r2SCAN+U predicts that Fe1 H1 Li2 O8 P2 [P21, no. 4] has a minimum hydrogen–oxygen bond distance d_min of 1.04 angstrom, a minimum phosphorus–oxygen bond distance d_min of 1.53 angstrom, a minimum lithium–oxygen bond distance d_min of 1.93 angstrom and a minimum iron–oxygen bond distance d_min of 1.96 angstrom.
r2SCAN+rVV10 gives the rubidium yttrium silver telluride RbY3Ag2Te6 [C2/m, no. 12] a minimum silver–tellurium bond distance d_min of 2.72 angstrom, a minimum yttrium–tellurium bond distance d_min of 3.02 angstrom and a minimum rubidium–tellurium bond distance d_min of 3.48 angstrom.
r²SCAN predicts that Zr3Se [Pnma] has a minimum zirconium–selenium bond distance d_min of 2.75 angstrom.
r²SCAN predicts that the lithium cerium plutonium sulfide LiCe3Pu3S8 [R-3m, no. 166] has a minimum lithium–sulfur bond distance d_min of 2.77 angstrom, a minimum plutonium–sulfur bond distance d_min of 2.81 angstrom and a minimum cerium–sulfur bond distance d_min of 2.86 angstrom.
r2SCAN+rVV10 gives Ge1 La4 P2 Se1 [P2/m, no. 10] a minimum lanthanum–phosphorus bond distance d_min of 3.00 angstrom, a minimum lanthanum–germanium bond distance d_min of 3.07 angstrom and a minimum lanthanum–selenium bond distance d_min of 3.09 angstrom.
r²SCAN gives TaNb5W6 [Immm] a minimum niobium–tungsten bond distance d_min of 2.79 angstrom and a minimum tantalum–tungsten bond distance d_min of 2.80 angstrom.
r²SCAN gives the bismuth aluminum oxide Bi5Al2O12 [C2/m, no. 12] a minimum aluminum–oxygen bond distance d_min of 1.90 angstrom and a minimum bismuth–oxygen bond distance d_min of 2.11 angstrom.
r2SCAN+U gives the chromium zirconium niobium oxide CrZrNbO6 [P42nm, no. 102] a minimum niobium–oxygen bond distance d_min of 1.97 angstrom, a minimum chromium–oxygen bond distance d_min of 1.99 angstrom and a minimum zirconium–oxygen bond distance d_min of 2.07 angstrom.
r2SCAN+rVV10 gives the potassium sodium praseodymium chloride KNa2PrCl6 [R3, no. 146] a minimum sodium–chlorine bond distance d_min of 2.72 angstrom, a minimum praseodymium–chlorine bond distance d_min of 2.77 angstrom and a minimum potassium–chlorine bond distance d_min of 3.03 angstrom.
r²SCAN gives HfTi2V [P4/mmm] a minimum titanium–vanadium bond distance d_min of 2.75 angstrom and a minimum hafnium–titanium bond distance d_min of 2.99 angstrom.
r²SCAN predicts that La7Co2Ga2 intermetallic [Cmmm, no. 65] has a Ga–Ga nearest-neighbor distance of 2.47 angstrom and a minimum lanthanum–cobalt bond distance d_min of 2.70 angstrom.
r²SCAN gives Fe3Co intermetallic [P4/mmm, no. 123] a minimum iron–cobalt bond distance d_min of 2.46 angstrom and a Fe–Fe nearest-neighbor distance of 2.46 angstrom.
r²SCAN gives the lithium tantalum oxide Li3TaO4 [C2/m, no. 12] a minimum tantalum–oxygen bond distance d_min of 1.94 angstrom and a minimum lithium–oxygen bond distance d_min of 1.98 angstrom.
r²SCAN gives Al2 Mg1 O6 Te1 [C2/c, no. 15] a minimum aluminum–oxygen bond distance d_min of 1.73 angstrom, a minimum tellurium–oxygen bond distance d_min of 1.99 angstrom and a minimum magnesium–oxygen bond distance d_min of 2.01 angstrom.
r2SCAN+rVV10 gives Na3 Se8 Te1 Tm3 [R-3m, no. 166] a minimum tellurium–selenium bond distance d_min of 2.81 angstrom, a minimum thulium–selenium bond distance d_min of 2.81 angstrom and a minimum sodium–selenium bond distance d_min of 2.98 angstrom.
r²SCAN predicts that the lanthanum titanium sulfide LaTiS3 [Pnma, no. 62] has a minimum titanium–sulfur bond distance d_min of 2.39 angstrom and a minimum lanthanum–sulfur bond distance d_min of 2.97 angstrom.
r2SCAN+rVV10 gives the cesium europium silver telluride CsEuAg2Te4 [P4mm, no. 99] a minimum silver–tellurium bond distance d_min of 2.81 angstrom, a Te–Te nearest-neighbor distance of 3.17 angstrom, a minimum europium–tellurium bond distance d_min of 3.32 angstrom and a minimum cesium–tellurium bond distance d_min of 3.73 angstrom.
r2SCAN+rVV10 predicts that the barium strontium sulfide BaSr2S3 [Immm, no. 71] has a minimum strontium–sulfur bond distance d_min of 2.99 angstrom and a minimum barium–sulfur bond distance d_min of 3.08 angstrom.
r²SCAN predicts that BaAg [Pnma] has an Ag–Ag nearest-neighbor distance of 2.96 angstrom and a minimum barium–silver bond distance d_min of 3.46 angstrom.
r²SCAN predicts that the cesium silver gold oxide Cs4AgAuO [P21/m, no. 11] has a minimum cesium–oxygen bond distance d_min of 2.59 angstrom, a minimum cesium–gold bond distance d_min of 3.67 angstrom and a minimum cesium–silver bond distance d_min of 3.94 angstrom.
r²SCAN predicts that YMgGa6 intermetallic [P4/mmm, no. 123] has a Ga–Ga nearest-neighbor distance of 2.89 angstrom, a minimum magnesium–gallium bond distance d_min of 2.89 angstrom and a minimum yttrium–gallium bond distance d_min of 2.97 angstrom.
r2SCAN+rVV10 gives the calcium gallium antimonide Ca11GaSb9 [Iba2, no. 45] a minimum gallium–antimony bond distance d_min of 2.76 angstrom, a Sb–Sb nearest-neighbor distance of 2.85 angstrom and a minimum calcium–antimony bond distance d_min of 3.03 angstrom.
r²SCAN gives Pt12ZnSb3 [P4/mmm] a minimum platinum–antimony bond distance d_min of 2.75 angstrom, a Pt–Pt nearest-neighbor distance of 2.77 angstrom and a minimum platinum–zinc bond distance d_min of 2.77 angstrom.
r2SCAN+rVV10 predicts that the thallium cerium tin telluride Tl2CeSnTe4 [P2/m, no. 10] has a minimum tin–tellurium bond distance d_min of 3.12 angstrom, a minimum cerium–tellurium bond distance d_min of 3.13 angstrom and a minimum thallium–tellurium bond distance d_min of 3.38 angstrom.